{"compound": "TiMn2S6", "space_group": "C2/m", "system": "at 4 GPa", "method": "LDA", "DOS within ~0.2 eV of EF [states/eV per atom]": 0.431, "DOS spin polarization near EF [%]": -28.15, "largest local spin magnetic moment μ_spin [μB]": 2.466}